We ran DFT-r2SCAN on Ni2InBi(100) surface (Pmn21) (film thickness 4.0 Å) and found that its average DOS within approximately ±0.2 eV of the Fermi level is 0.729 states/eV per atom.